compound & case & functional & remark & result \\
\hline
amorphous Ga2O3 & Ga atom (bonded to 4 O; 3.02 Å from the defect) at interstitial H (charge -1; as H on metal; nearest metals Ga at 1.5 Å, Ga at 2.9 Å, Ga at 2.9 Å, Ga at 3.0 Å and Ga at 3.0 Å) & DFT (r2SCAN) & not checked against measurements; a learned potential made the glass; usually not the lowest form at this charge; includes a lasting rearrangement of the glass; without the cell's charged background, about 0.2 eV higher per unit of positive charge; with the core hole its sign may differ & initial-state Ga 1s core-level binding energy shift relative to the Ga average in the defect-free film 0.06 eV; defect-induced initial-state shift in the Ga 1s binding energy of the same atom 0.13 eV \\
a-InGaZnO (In:Ga:Zn = 1:1:2) & Ga atom (bonded to 4 O; 3.48 Å from the defect) at an O vacancy (charge 0; the missing O was bonded to 1 In, 1 Ga and 2 Zn; nearest metals In at 1.5 Å, Zn at 2.2 Å, Zn at 2.3 Å, Ga at 2.7 Å and Zn at 3.5 Å) & DFT (r2SCAN) & not checked against measurements; a learned potential made the glass; with the core hole its sign may differ & initial-state Ga 1s core-level binding energy shift relative to the Ga average in the defect-free film 0.62 eV; defect-induced initial-state shift in the Ga 1s binding energy of the same atom 0.04 eV \\
amorphous In-Ga oxide (In:Ga = 1:2) & Ga atom (bonded to 4 O; 3.63 Å from the defect) at an O vacancy (charge +2; the missing O was bonded to 2 In and 2 Ga; nearest metals In at 2.1 Å, Ga at 2.4 Å, Ga at 2.5 Å, In at 2.5 Å and Ga at 3.6 Å) & DFT (r2SCAN) & not checked against measurements; a learned potential made the glass; without the cell's charged background, about 0.2 eV higher per unit of positive charge; with the core hole its sign may differ & initial-state Ga 1s core-level binding energy shift relative to the Ga average in the defect-free film -0.36 eV; defect-induced initial-state shift in the Ga 1s binding energy of the same atom 0.07 eV \\
a-InGaZnO (In:Ga:Zn = 1:2:1) & Ga atom (bonded to 4 O; 2.28 Å from the defect) at interstitial H (charge -1; as a hydroxyl; nearest metals Ga at 2.3 Å, In at 2.5 Å, Ga at 2.6 Å, In at 2.8 Å and Ga at 2.9 Å) & DFT (r2SCAN) & not checked against measurements; a learned potential made the glass; it may ionize in a larger cell; metals trap two of the electrons, and in HSE06 such forms are almost never as stable as charge +1; includes a lasting rearrangement of the glass; without the cell's charged background, about 0.2 eV higher per unit of positive charge; with the core hole its sign may differ & initial-state Ga 1s core-level binding energy shift relative to the Ga average in the defect-free film 0.19 eV; defect-induced initial-state shift in the Ga 1s binding energy of the same atom -0.03 eV \\
In-Ga-O in the amorphous phase (In:Ga at. ratio 1:1) & Ga atom (bonded to 4 O; 3.16 Å from the defect) at interstitial H (charge +1; as a hydroxyl; nearest metals In at 2.6 Å, Ga at 2.8 Å, In at 2.8 Å, Ga at 3.0 Å and Ga at 3.0 Å) & DFT (r2SCAN) & not checked against measurements; a learned potential made the glass; without the cell's charged background, about 0.2 eV higher per unit of positive charge; with the core hole its sign may differ & initial-state Ga 1s core-level binding energy shift relative to the Ga average in the defect-free film -0.04 eV; defect-induced initial-state shift in the Ga 1s binding energy of the same atom 0.06 eV \\
a-InGaZnO4 at a low density of 4.75 g/cm³ & Ga atom (bonded to 4 O; 2.94 Å from the defect) at interstitial H (charge -1; as a hydroxyl; nearest metals Zn at 2.5 Å, In at 2.8 Å, Ga at 2.9 Å, In at 2.9 Å and Ga at 3.5 Å) & DFT (r2SCAN) & not checked against measurements; a learned potential made the glass; it may ionize in a larger cell; metals trap two of the electrons, and in HSE06 such forms are almost never as stable as charge +1; includes a lasting rearrangement of the glass; without the cell's charged background, about 0.2 eV higher per unit of positive charge; with the core hole its sign may differ & initial-state Ga 1s core-level binding energy shift relative to the Ga average in the defect-free film -0.03 eV; defect-induced initial-state shift in the Ga 1s binding energy of the same atom 0.23 eV \\
a-InGaZnO (In:Ga:Zn = 2:1:1) & Ga atom (neighbours O at 1.82, 1.83, 1.86 and 1.92 Å; nearest metal Zn at 3.03 Å; 2.09 Å from the defect) at an O vacancy (charge +2; the missing O was bonded to 1 In, 2 Ga and 1 Zn; nearest metals Ga at 2.1 Å, Ga at 2.2 Å, In at 2.7 Å, Ga at 3.0 Å and Zn at 3.1 Å) & DFT (r2SCAN) & not checked against measurements; a learned potential made the glass; includes a lasting rearrangement of the glass; without the cell's charged background, about 0.2 eV higher per unit of positive charge; with the core hole its sign may differ & initial-state Ga 1s core-level binding energy shift relative to the Ga average in the defect-free film 0.15 eV; defect-induced initial-state shift in the Ga 1s binding energy of the same atom -0.26 eV \\
a-InGaZnO (In:Ga:Zn = 2:3:1) & Ga atom (bonded to 4 O; 3.42 Å from the defect) at an O vacancy holding one H (charge +1; as H on metal; the missing O was bonded to 1 In and 2 Ga; nearest metals Ga at 1.8 Å, In at 2.2 Å, Ga at 2.9 Å, Ga at 3.4 Å and Ga at 3.6 Å) & DFT (r2SCAN) & not checked against measurements; a learned potential made the glass; includes a lasting rearrangement of the glass; without the cell's charged background, about 0.2 eV higher per unit of positive charge; with the core hole its sign may differ & initial-state Ga 1s core-level binding energy shift relative to the Ga average in the defect-free film -0.20 eV; defect-induced initial-state shift in the Ga 1s binding energy of the same atom 0.00 eV \\
amorphous Ga-Zn oxide (Ga:Zn = 1:1) & Ga atom (bonded to 4 O; 3.19 Å from the defect) at an O vacancy holding one H (charge +1; as H on metal; the missing O was bonded to 2 Ga and 2 Zn; nearest metals Zn at 1.6 Å, Zn at 1.9 Å, Ga at 3.1 Å, Zn at 3.1 Å and Ga at 3.2 Å) & DFT (r2SCAN) & not checked against measurements; a learned potential made the glass; includes a lasting rearrangement of the glass; without the cell's charged background, about 0.2 eV higher per unit of positive charge; with the core hole its sign may differ & initial-state Ga 1s core-level binding energy shift relative to the Ga average in the defect-free film 0.45 eV; defect-induced initial-state shift in the Ga 1s binding energy of the same atom 0.42 eV \\
amorphous In-Ga-Zn oxide (In:Ga:Zn = 1:1:4) & Ga atom (bonded to 4 O; 3.85 Å from the defect) at an O vacancy holding one H (charge +1; as H on metal; the missing O was bonded to 1 In and 3 Zn; nearest metals Zn at 1.7 Å, Zn at 1.9 Å, In at 2.2 Å, Zn at 2.5 Å and Ga at 3.6 Å) & DFT (r2SCAN) & not checked against measurements; a learned potential made the glass; without the cell's charged background, about 0.2 eV higher per unit of positive charge; with the core hole its sign may differ & initial-state Ga 1s core-level binding energy shift relative to the Ga average in the defect-free film 0.06 eV; defect-induced initial-state shift in the Ga 1s binding energy of the same atom -0.01 eV \\
a-InGaZnO (In:Ga:Zn = 1:3:2) & Ga atom (with a share of the trapped electrons; neighbours O at 1.84, 1.96 and 2.03 Å; nearest metal Zn at 2.53 Å; 1.61 Å from the defect) at an O vacancy (charge 0; the missing O was bonded to 1 In, 1 Ga and 1 Zn; nearest metals Zn at 1.5 Å, Ga at 1.6 Å, In at 2.5 Å, Ga at 3.1 Å and Ga at 3.1 Å) & DFT (r2SCAN) & not checked against measurements; a learned potential made the glass; with the core hole its sign may differ & initial-state Ga 1s core-level binding energy shift relative to the Ga average in the defect-free film 0.14 eV; defect-induced initial-state shift in the Ga 1s binding energy of the same atom -0.04 eV \\
Ga-Zn-O in the amorphous phase (Ga:Zn at. ratio 5:1) & Ga atom (bonded to 5 O; 2.59 Å from the defect) at an O vacancy holding two H (charge +2; as one H on metal and a hydroxyl; the missing O was bonded to 2 Ga and 2 Zn; nearest metals Ga at 1.8 Å, Zn at 2.2 Å, Ga at 2.3 Å, Zn at 2.5 Å and Ga at 3.2 Å) & DFT (r2SCAN) & not checked against measurements; a learned potential made the glass; without the cell's charged background, about 0.2 eV higher per unit of positive charge; with the core hole its sign may differ & initial-state Ga 1s core-level binding energy shift relative to the Ga average in the defect-free film 0.38 eV; defect-induced initial-state shift in the Ga 1s binding energy of the same atom 0.62 eV \\
amorphous Ga-Zn oxide (Ga:Zn = 2:1) & Ga atom (neighbours O at 1.80, 1.88, 1.88 and 1.90 Å; nearest metal Zn at 3.04 Å), defect-free, quenched sample 2 & DFT (r2SCAN) & not checked against measurements; a learned potential made the glass & initial-state Ga 1s core-level binding energy shift relative to the Ga average in the defect-free film -0.18 eV \\
Ga-Zn-O in the amorphous phase (Ga:Zn at. ratio 1:2) & Ga atom (bonded to 4 O; 3.80 Å from the defect) at interstitial H (charge -1; as a hydroxyl; nearest metals Ga at 2.3 Å, Zn at 2.3 Å, Zn at 2.4 Å, Zn at 2.6 Å and Zn at 2.7 Å) & DFT (r2SCAN) & not checked against measurements; a learned potential made the glass; metals trap two of the electrons, and in HSE06 such forms are almost never as stable as charge +1; includes a lasting rearrangement of the glass; without the cell's charged background, about 0.2 eV higher per unit of positive charge; with the core hole its sign may differ & initial-state Ga 1s core-level binding energy shift relative to the Ga average in the defect-free film -0.52 eV; defect-induced initial-state shift in the Ga 1s binding energy of the same atom 0.11 eV \\
In-Ga-O in the amorphous phase (In:Ga at. ratio 1:5) & Ga atom (bonded to 5 O; 3.24 Å from the defect) at interstitial H (charge -1; as H on metal; nearest metals Ga at 1.6 Å, Ga at 2.6 Å, Ga at 3.1 Å, Ga at 3.2 Å and Ga at 3.3 Å) & DFT (r2SCAN) & not checked against measurements; a learned potential made the glass; usually not the lowest form at this charge; without the cell's charged background, about 0.2 eV higher per unit of positive charge; with the core hole its sign may differ & initial-state Ga 1s core-level binding energy shift relative to the Ga average in the defect-free film 0.03 eV; defect-induced initial-state shift in the Ga 1s binding energy of the same atom -0.06 eV \\
a-InGaZnO (In:Ga:Zn = 1:4:1) & Ga atom (bonded to 4 O; 3.18 Å from the defect) at an O vacancy (charge 0; the missing O was bonded to 1 In and 2 Ga; nearest metals In at 1.1 Å, Ga at 1.5 Å, Ga at 3.2 Å, Ga at 3.3 Å and Ga at 3.4 Å) & DFT (r2SCAN) & not checked against measurements; a learned potential made the glass; includes a lasting rearrangement of the glass; with the core hole its sign may differ & initial-state Ga 1s core-level binding energy shift relative to the Ga average in the defect-free film 0.09 eV; defect-induced initial-state shift in the Ga 1s binding energy of the same atom 0.09 eV \\